Simulation summary

We ran OFR2 on SbPTe₃ [C2/m, #12] and found that its theoretical band gap is 0.00 eV.